Computed values

Compound & Symmetry & System & Functional & Result \\
\hline
diamond (C) & - & Cl on a lattice site, charge -1, spin 1, about C2v symmetry, nucleus: Cl with 4 C at 1.73 to 2.08 Å, part of the defect, 2.08 Å from the atom with the most spin & DD-PBE0 on HSE06 geometries & C$_Q$(³⁵Cl) -57.7 MHz; local spin population from Voronoi analysis 0.367 electrons \\
Si-I & - & Cl on a lattice site, charge +2, spin 1/2, about C2v symmetry, nucleus: Cl with 2 Si at 2.39 to 2.47 Å, part of the defect, 2.97 Å from the atom with the most spin & HSE & C$_Q$(³⁵Cl) -24.1 MHz; quadrupolar asymmetry parameter η$_Q$ 0.74; local spin population from Voronoi analysis 0.054 electrons; s-projected spin magnetization within the atom's PAW sphere 0.027 electrons; integrated p spin density inside the atomic PAW sphere -0.008 electrons; d-projected spin magnetization within the atom's PAW sphere 0.001 electrons \\
4H-SiC & No. 186 & pair made of a missing C atom and a Cl-on-C substitution, 4H polytype, charge +2, spin 1/2, on the quasi-cubic site of C and the quasi-cubic site of C, about C1 symmetry, nucleus: Cl with 3 Si at 2.23 to 2.29 Å, part of the defect, 3.59 Å from the atom with the most spin & PBEsol on HSE06 geometries & C$_Q$(³⁵Cl) 21.0 MHz; local spin population from Voronoi analysis 0.000 electrons \\